Computed values

| compound | system | theory | remark | result |
|---|---|---|---|---|
| W_Ga-H complex near the a-SiO<sub>2</sub>/a-InGaZnO<sub>4</sub> interface | d<sub>int</sub> = 2.7 Å (in a-InGaZnO<sub>4</sub>, from interface #1) | HSE06 | one site in one model; this method missed its lab check | one third of the trace of the 183W hyperfine tensor A, atom with the most spin, charge state +1 -124.8 MHz |
| W_In-H complex near the amorphous Al<sub>2</sub>O<sub>3</sub>/bixbyite In<sub>2</sub>O<sub>3</sub>(001) interface | in the bixbyite In<sub>2</sub>O<sub>3</sub> region, d = 3.7 Å from interface 1 | HSE06 | one site in one model; the passivant doesn't stay bonded at the defect; this method missed its lab check | one third of the trace of the 183W hyperfine tensor A, atom with the most spin, charge state +2 -128.6 MHz |